amorphous Al2O3 with 7.2 F per nm², reaction Al* + 3 F* + TMEDA(g) → Al vacancy + AlF3(TMEDA)(g) (TMEDA = tetramethylethylenediamine) at a top Al atom (originally bonded to 2 O and 2 F), 1.11 nm² cell / r2SCAN+rVV10 (remark: not checked against measurements; one patch of a glass that a learned potential made; the surface is metastable, as it has a lower form) / overall reaction energy per atom removed: 1.02 eV
HfF$_{4}$ (bulk) (space group C2/c), etch reaction HfF4(s) + 3 Hacac(g) → HfF(acac)3(g) + 3 HF(g) / RPBE//r2SCAN+rVV10 (remark: only r2SCAN+rVV10 has a lab check's verdict) / overall reaction energy per atom removed: 1.46 eV
MnCl$_{2}$ surface with (10$\bar{1}$4) orientation, reaction Mn* + 2 Cl* + 2 CO(g) → Mn vacancy + MnCl2(CO)2(g) at a top Mn atom (originally bonded to 5 Cl), 1.58 nm² cell / HSE06-D3(BJ)//r2SCAN+rVV10 (remark: not checked against measurements; another spin state is close in energy) / overall reaction energy per atom removed: 2.35 eV
F-terminated m-HfO$_{2}$($\bar{1}$11) (18.3 F nm⁻²), reaction Hf* + 4 F* + 2 Sn(acac)2(g) → Hf vacancy + HfF2(acac)2(g) + 2 SnF(acac)(g) at a top Hf atom (originally bonded to already come out onto the surface, 6.3 Å from its site, and has 6 F), in a rebuilt form of the surface, 1.31 nm² cell / ωB97M-V//r2SCAN+rVV10 (remark: r2SCAN+rVV10 missed its lab check on which materials etch; the surface has many rebuilt forms, and lower ones may exist; the surface is metastable, as it has a lower form) / overall reaction energy per atom removed: 1.90 eV